DFT results

Formula & Symmetry & System & Method & Remark & Result \\
\hline
tetragonal Mg2AgGaTe4 & I-42m & - & SG4 & - & calculated maximum gap around the Fermi energy 1.218 eV; calculated electronic gap between occupied and empty levels 1.218 eV \\
monoclinic Fr2ZnTe2 & C2/c & Bi-for-Te substitution (BiTe), site fraction 1/12 & HSE06 & doubtful & calculated maximum gap around the Fermi energy 1.020 eV \\
hexagonal KSe & P-62m & neutral K interstitial (K(i)), 36-atom supercell & HSE06 & - & calculated maximum gap around the Fermi energy 1.123 eV; calculated electronic gap between occupied and empty levels 0.000 eV; largest single-site spin moment (m_max) 0.053 μ_B \\
trigonal Mg2Al2Se3Te2 & P-3m1 & neutral Se vacancy (VSe) (4-fold site), 36-atom supercell & HSE06+D3(BJ) & - & calculated maximum gap around the Fermi energy 2.187 eV; calculated electronic gap between occupied and empty levels 2.187 eV \\
Sr3V2AsO7 & Cm & close pair & PBEsol0 & doubtful & calculated maximum gap around the Fermi energy 2.011 eV \\
orthorhombic AlBNP & Pmc21 & O-for-N substitution (ON), site fraction 1/8 & TASK & - & calculated maximum gap around the Fermi energy 1.373 eV; calculated electronic gap between occupied and empty levels 0.000 eV \\
PbCd5S3Se3 & Cm & neutral S vacancy (next to 2 Cd and 2 Pb), 36-atom cell & DD-r2SCANH & - & calculated maximum gap around the Fermi energy 1.695 eV; calculated electronic gap between occupied and empty levels 1.695 eV \\
monoclinic Ge7Si5 & Pm & neutral Si-on-Ge antisite (SiGe) (site 7 of 7), 24-atom supercell & GW (G0W0@r2SCAN) & - & calculated maximum gap around the Fermi energy 1.028 eV; calculated electronic gap between occupied and empty levels 1.028 eV \\